We ran HSE06 hybrid DFT on a complex of a gallium monovacancy and a hydrogen interstitial in ZB GaAs (charge 0, spin 1, about Cs symmetry, nucleus: As with 3 Ga at 2.44 to 2.47 Å, 3.68 Å from the atom with the most spin) (remark: the ground state is unsure; the isotropic part lacks core polarization; in a test radical the isotropic part was over 25% off the all-electron value) and found that its isotropic ⁷⁵As hyperfine coupling a is 220 MHz and its axial ⁷⁵As hyperfine coupling b (A∥ = a + 2b) is 39.9 MHz. When a complex of arsenic replacing silicon and fluorine replacing oxygen in low quartz (SiO2) (charge +1, spin 1/2, about C1 symmetry, nucleus: As with 3 O at 1.69 to 1.72 Å, part of the defect and with the most spin) is calculated with PBEsol on HSE06 geometries (remark: this charge is never the stable one; the isotropic part lacks core polarization; in a test radical the isotropic part was over 25% off the all-electron value), the isotropic ⁷⁵As hyperfine coupling a is 3130 MHz and the axial ⁷⁵As hyperfine coupling b (A∥ = a + 2b) is 104 MHz.